Calculations on interstitial Te in CdTe (net spin moment: 0 μB for charge +2, 1 μB for charge +1) with HSE06 (remark: the same atoms are lower as another defect; one vibration describes it poorly; from an extrapolated curve; such barriers missed their lab check, and real ones can be far lower) yield an electron capture barrier E_b (classical, CCD, initial charge state q = +2) of 0.00 eV, a non-radiative electron-capture barrier by Marcus theory, starting from charge state +2 of 0.03 eV and a Marcus-theory energy barrier to hole capture, initial charge +1 of 0.21 eV.
Calculations on Sb on Hf's site in HfZrO4 [Pc] (net spin 1 μB at charge 0 and 0 μB at charge -1) with DD-r2SCAN (remark: one charge is never the lowest (negative U); such barriers missed their lab check, and real ones can be far lower) yield an electron capture barrier E_b (classical, CCD, initial charge state q = 0) of 0.72 eV and a non-radiative electron-capture barrier by Marcus theory, starting from charge state 0 of 0.63 eV.